Simulation summary

formula & space group & system & theory & remark & typical dNN(Si–Si) [Å] & typical interatomic distance from silicon to the closest titanium atom [Å] & typical dNN(Ti–Ti) [Å] \\
\hline
hexagonal Ti5Si3 & P6_3/mcm & vacancies created by randomly removing Si atoms, 6.2 per 100 lattice sites, or 17% of the Si sites, begun with parallel moments & PBEsol & relaxed without spin & 2.93 & 2.52 & 2.93 \\